First-principles data

Q: What does DFT (r2SCAN) give for Cu2LaTlF8 [I422]?
A: The electron effective mass is 9.40 m_e.

Q: What does r2SCAN+rVV10 give for ThNa2Cs2Se4 [C2/m]?
A: The electron effective mass is 0.87 m_e.

Task: estimate the r2SCAN+rVV10 result for PbNaCl3 [Cmcm].
Answer: electron effective mass 0.58 m_e

Q: What does DFT (r2SCAN) give for Cs3HgCd2F9 [P-3m1]?
A: The electron effective mass is 0.47 m_e.

Q: What does r2SCAN+rVV10 give for C13H13NO2S [P-1]?
A: The electron effective mass is 4.60 m_e.

Q: What does DFT (r2SCAN) give for NH4RbSO4 [Pnma]?
A: The electron effective mass is 0.50 m_e.

Task: estimate the r2SCAN+rVV10 result for C14H6F8Si [C2/c].
Answer: electron effective mass 2.90 m_e

Q: What does r2SCAN+rVV10 give for PaTl4Se4 [C2/m]?
A: The electron effective mass is 1.10 m_e.